DFT results

## SnHfMoSe6 [P3m1]
rVV10 results
density of states within about 0.2 eV of the Fermi level: 0.277 states/eV per atom

## Nb5Pt2 [I4/mmm, no. 139]
rMS-RPBEl results
density of states within about 0.2 eV of the Fermi level: 0.913 states/eV per atom

## RhIrNi2Al4 [Pmm2, no. 25]
TPSS results
density of states within about 0.2 eV of the Fermi level: 0.404 states/eV per atom

## Ru3Cu2Co2 [C2/m, no. 12]
WC results
density of states within about 0.2 eV of the Fermi level: 1.133 states/eV per atom
spin polarisation near the Fermi level: -14.24 %
largest spin moment on one atom: 1.191 μB

## CaSc2Pt3 [P4/mmm, no. 123]
mBEEF results
density of states within about 0.2 eV of the Fermi level: 0.535 states/eV per atom

## TiAu4 [I4/m, no. 87], +3% [110] uniaxial strain, lateral dimensions fixed
hybrid DFT (HSE06) results
density of states within about 0.2 eV of the Fermi level: 0.322 states/eV per atom
energy relative to the unstrained cell: 8.735 meV/atom
uniaxial stress, positive in tension: 5.296 GPa

## TaTiAlMo5 [I4mm, no. 107]
hybrid DFT (HSE06) results
density of states within about 0.2 eV of the Fermi level: 0.674 states/eV per atom

## CoNi2CuSn4 [P3m1, no. 156]
DFT (PBEsol) results
density of states within about 0.2 eV of the Fermi level: 0.585 states/eV per atom

## FeCo3Pt3 [Cm, no. 8]
hybrid DFT (HSE06) results
density of states within about 0.2 eV of the Fermi level: 0.311 states/eV per atom
spin polarisation near the Fermi level: -22.00 %
largest spin moment on one atom: 3.414 μB

## Cu3Sn [P63/mmc, no. 194]
WC results
remark: doubtful
density of states within about 0.2 eV of the Fermi level: 0.291 states/eV per atom

## FeSn4 [P4/mcc, no. 124], +1.5% (001) biaxial strain
N12 results
density of states within about 0.2 eV of the Fermi level: 0.460 states/eV per atom

## FeCo2PtN [P4/mmm], at 12 GPa
DFT (PBEsol) results
density of states within about 0.2 eV of the Fermi level: 0.860 states/eV per atom
spin polarisation near the Fermi level: -49.96 %
largest spin moment on one atom: 2.493 μB
magnetocrystalline anisotropy (positive for an easy axis): -0.024 meV/atom
magnetocrystalline anisotropy per volume (positive for an easy axis): -0.368 MJ/m³
orbital moment of the most magnetic element: 0.033 μB

## BaNiIrSi2 [I-4m2, no. 119]
DFT (r2SCAN) results
density of states within about 0.2 eV of the Fermi level: 0.508 states/eV per atom

## TaWMoS6 [Cm, no. 8]
r²SCAN+D3(BJ) results
remark: doubtful: the average over energy may be far from the value at the Fermi level itself, and can even change the other way
density of states within about 0.2 eV of the Fermi level: 0.287 states/eV per atom

## SmCo3B2 [P6/mmm, no. 191], uniaxially strained by -1.2% along [0001]
PBEsol+SOC results
density of states within about 0.2 eV of the Fermi level: 1.790 states/eV per atom
largest spin moment on one atom: 5.234 μB
largest orbital moment on one atom, in size: 2.160 μB

## PtCoCu6 [P4/mmm, no. 123], +0.8% (001) biaxial strain
DFT (PBEsol) results
density of states within about 0.2 eV of the Fermi level: 0.786 states/eV per atom
spin polarisation near the Fermi level: -57.24 %
largest spin moment on one atom: 1.417 μB
energy relative to the unstrained cell: 0.512 meV/atom
mean in-plane stress, positive in tension: 0.974 GPa

## Hf2CoSi2 [C2/m], +3% biaxial strain in the (001) plane, other dimensions held
DFT (r2SCAN) results
density of states within about 0.2 eV of the Fermi level: 0.646 states/eV per atom
mean in-plane stress, positive in tension: 11.35 GPa

## PuRhGa [P-62m, no. 189]
hybrid DFT (HSE06) results
remark: not the ground state
density of states within about 0.2 eV of the Fermi level: 0.590 states/eV per atom
spin polarisation near the Fermi level: 16.41 %
largest spin moment on one atom: 4.825 μB

## PbMoF6 [R-3m, no. 166]
OFR2 results
density of states within about 0.2 eV of the Fermi level: 0.893 states/eV per atom
spin polarisation near the Fermi level: 100 %
largest spin moment on one atom: 1.700 μB

## Nb3SnC [Cmcm, no. 63], +2% (100) biaxial strain
DFT (r2SCAN) results
remark: doubtful
density of states within about 0.2 eV of the Fermi level: 0.667 states/eV per atom
energy relative to the unstrained cell: 7.872 meV/atom

## Mg3Y4Ag [P4/mmm, no. 123], -1.5% (110) biaxial strain
rSCAN results
density of states within about 0.2 eV of the Fermi level: 0.969 states/eV per atom

## L12 Au3Cu, under biaxial strain of +2% in the (110) plane, other dimensions fixed
DFT (LDA) results
remark: doubtful
density of states within about 0.2 eV of the Fermi level: 0.338 states/eV per atom
mean Fermi velocity: 8.392 10⁵ m/s

## L12 VRh3, -0.8% (001) biaxial strain
PBEsol+SOC results
remark: doubtful: the average over energy may be far from the value at the Fermi level itself, and can even change the other way
density of states within about 0.2 eV of the Fermi level: 0.607 states/eV per atom

## Hf2Nb2Ge3 [R-3m, no. 166]
rMS-RPBEl results
density of states within about 0.2 eV of the Fermi level: 0.349 states/eV per atom